Calculated properties

amorphous InGaZnO4 cooled from the melt at 3 K/ps, O vacancy (charge +1; the missing O was bonded to 1 In, 1 Ga and 2 Zn; nearest metals In at 1.7 Å, Ga at 2.0 Å, Zn at 2.3 Å, Zn at 2.6 Å and Ga at 3.5 Å) by HSE06 (remark: not checked against measurements; a learned potential made the glass) -> energy of charge state q minus the mean energy of states q−1 and q+1 (q is never stable when positive) 0.86 eV